Calculated properties

Calculations on the C54 titanium disilicide (010) surface (10.3 Å film) with revPBE yield a density of states within about 0.2 eV of the Fermi level of 0.538 states/eV per atom.